Q: What does r2SCAN meta-GGA give for AlBP2 (Pmn21)?
A: The maximum first-shell bond length around phosphorus is 2.083 Å.

Task: estimate the DFT (PBEsol) result for Mo2IrSi3 (P4/mmm).
Answer: single-crystal elastic constant C33 359.6 GPa, single-crystal elastic constant C44 68.81 GPa, Drude ħω_p (rms average over x, y and z) 6.386 eV, intraband plasma frequency ωp (E ∥ ab) 6.771 eV, intraband plasma energy for polarisation parallel to the c axis 5.539 eV and orientation-averaged ρλ product 7.580 10⁻¹⁶ Ω m²